GGA-PBEsol gives rhombohedral B$_2$CS (R3m) (at 4.5 GPa) a static ε$_r$ of 10.1.
GGA-PBE gives InGaSbAs (R3m) an electronic DOS in a window of about ±0.2 eV centered on the Fermi energy of 0.069 states/eV per atom.
GGA-PBEsol predicts that Cd2Zn6S7Se (Cm) has a min. S–1NN distance of 2.307 Å and a longest S–X distance (X = first-shell neighbor) of 2.519 Å.
SevenNet-l3i5 (machine-learned potential) gives trigonal Ca$_4$Nb$_2$O$_9$ (P$\bar{3}$m1) an average volume per atom of 14.7 Å³/atom.